Calculated properties

PBE+D3(BJ) predicts that a neutral W vacancy in WMoS4 [P-3m1] (48-atom cell, from the pure elements) has a ΔEf of 6.4 eV.
DFT-PBE predicts that Cu2InGaO4 [P-3m1] has a V/N of 13 Å^3/atom.
DFT-PBEsol gives spinel ZnIn2O4 [Fd-3m] a V/N of 13 Å^3/atom.
WC predicts that the InGaS2 (100) surface [Pmn2_1] (7.5 Å slab) has an EA of 4.4 eV.